Simulation summary

1. InZn3Eu (space group #107): PBEsol polycrystalline transverse sound velocity 1.595 km s⁻¹, elastic-constant Debye temperature TD 195.7 K
2. Cu6Tl2SeS3 (space group #8): LDA mean atomic volume 17.0 Å3/atom
3. Heusler ScCu2In (space group Fm-3m), +1% biaxial strain in the (001) plane: MS-PBEl density of states N(E) averaged over approximately EF ± 0.2 eV 0.361 states/eV per atom, Fermi velocity averaged over the Fermi surface 6.241 10⁵ m/s, strain energy 0.734 meV per atom, average in-plane normal stress (+ tensile, − compressive) 1.340 GPa
4. ZnCaBaCs2Se4 (space group #8), (010) in-plane biaxial strain of +3%: DD-r2SCANH calculated band-gap energy 3.42 eV
5. HfV2S3Se3 (space group P3m1): rVV10 density of states N(E) averaged over approximately EF ± 0.2 eV 0.463 states/eV per atom, DOS spin polarization near EF 79.61 %, modulus of rigidity (Hill average) 21.73 GPa, Young's modulus (Voigt–Reuss–Hill average) 55.08 GPa, C11 106.9 GPa, C12 35.44 GPa
6. NaLaTe2 (space group P-3m1): MGGAC harmonic average of the effective mass of holes over crystal directions 0.552 m_0
7. CaGe4O9 (space group #5), (010) in-plane biaxial strain of +1%: PBE0-1/3 calculated minimum direct band gap 6.702 eV
8. TiC (space group #187), in the unit cell of TiN: MACE-MPA-0 (machine-learned potential) softest optical mode frequency at q = 0 (negative if unstable) 494.5 cm^-1
9. Pt2HfS4Se2 (space group #164): BEEF-vdW (remark: doubtful: it relaxed to a cell whose proportions differ from the given one's by over 8%) E_form -0.78 eV atom⁻¹
10. Al2NiAuTi2 (space group #187): LAK (remark: doubtful: it includes the strain energy of another functional's geometry) E_form -0.42 eV atom⁻¹
11. Mn2MoSi (space group #225): mBEEF E_form -0.14 eV atom⁻¹
12. Pt3S8 (space group #148): r2SCAN-L mean atomic volume 18.5 Å3/atom
13. WCs2O2S2 (space group #15): HSE06 highest zone-center phonon frequency of the computed cell 924.1 cm^-1
14. AgSr2 (space group #58): HISS B0 17 GPa
15. NiAs-type ScTe (space group P63/mmc): LDA (remark: doubtful) Fermi velocity averaged over the Fermi surface 3.153 10⁵ m/s
16. SnGe7Pb4 (space group #156): r2SCAN mean atomic volume 29.7 Å3/atom
17. MoNbB2 (space group #38): PET-OMAD-S (machine-learned potential) mean atomic volume 10.7 Å3/atom
18. Mn2PtFe3 (space group #65), in the unit cell of Fe3PtPd2: PBEsol DOS spin polarization near EF -6.07 %, maximum atom-resolved spin moment 3.054 μ_B
19. InTlCl2F4 (space group #12): r2SCAN static dielectric constant κ 9.1
20. Cd5OSe4 (space group #119): r2SCAN (remark: without LO-TO splitting) highest Γ-point phonon frequency 348 cm^-1
21. ZnAg2SiS2Se2 (space group #5): revM11 calculated band-gap energy 6.58 eV
22. hexagonal ZrO (space group #189), [0001]–[1-100] shear strain: +3.6%: HSE06 (remark: without LO-TO splitting) highest Γ-point phonon frequency 542 cm^-1
23. HfCa6Se5S3 (space group #42): PBEsol B0 49 GPa
24. AcCsOSe (space group #160): r2SCAN me* 0.40 m_0